First-principles data

InAs₀.₀₆₂₅P₀.₉₃₇₅/InAs₀.₁₈₇₅P₀.₈₁₂₅, pseudomorphic on InP(001) / HSE06 + spin-orbit coupling / electron barrier from the first layer into the second -0.059 eV / hole barrier from the first layer into the second -0.084 eV / calculated first layer's gap 1.309 eV / calculated second layer's gap 1.166 eV
SrZr0.5Ti0.5O3/SrSn0.25Ti0.75O3 on SrTiO3(001) / a dielectric-dependent hybrid + spin-orbit coupling (remark: this method failed a lab check: barrier for electrons) / electron barrier from the first layer into the second -0.720 eV